compound, symmetry, case, theory, net moment [μB per atom]
titanium, Pm-3n, -, r2SCAN, 0.9
Ti₄Ru₂Fe₄Ir₂Zn₃Ga, Fmm2, at a pressure of 6 GPa, PBEsol, 0.2